PET-OMat-S (machine-learned potential) run on trigonal Si6Ge5Sn [P3m1], Co incorporated on the Si sublattice (site 3 of 6), 1 of 18 replaced finished: substitution energy = 1.71 eV
PBEsol run on alpha-WO3 [P4/nmm], Ta incorporated on the W sublattice, -1% biaxial strain in the (001) plane, 1/8 doping finished: substitution energy = -0.41 eV
r²SCAN run on rhombohedral Li4MgHg2Ge [R3m], Ag incorporated on the Hg sublattice (8-fold site), 1 of 8 replaced (remark: doubtful: it includes the strain energy of another functional's geometry) finished: substitution energy = 0.30 eV
PBE run on monoclinic TaMo3S6Se2 [Pm], Cl incorporated on the S sublattice (site 2 of 6), 1 of 12 replaced (remark: doubtful: it includes the strain energy of another functional's geometry) finished: substitution energy = -0.44 eV
PBE run on rhombohedral GeSb2Te4 [R-3m], Au incorporated on the Ge sublattice, 1 of 4 replaced (remark: doubtful: it includes the strain energy of another functional's geometry) finished: substitution energy = 0.24 eV
PBEsol run on tetragonal ZnCdO2 [P-4m2], Al incorporated on the Cd sublattice, 1 of 8 replaced finished: substitution energy = -4.64 eV
r²SCAN run on triclinic SnSi2CGe2 [P1], N incorporated on the C sublattice (3-fold site), 1 of 6 replaced finished: substitution energy = -1.14 eV
r²SCAN run on kalsilite (KAlSiO4) [P63], Fe incorporated on the Si sublattice, 1 of 6 replaced finished: substitution energy = 6.83 eV
MACE-MPA-0 (machine-learned potential) run on HfZrTi2N4 [P-1], Mo substituting for Ti, 1 in 8 finished: substitution energy = 2.63 eV
PET-OMat-S+D3(BJ) (machine-learned potential) run on CsKAgGaF6 [F-43m], Ba substituting for Cs, 1 in 4 finished: substitution energy = -1.94 eV
MACE-MPA-0 (machine-learned potential) run on monoclinic KFeTe2 [C2/c], Ni incorporated on the Fe sublattice, +3% biaxial strain in the (010) plane, 1/8 doping finished: substitution energy = -0.07 eV
rev-vdW-DF2 run on trigonal TiMoS2Se2 [P3m1], As incorporated on the Se sublattice (next to 3 Ti), 1 of 8 replaced finished: substitution energy = 1.57 eV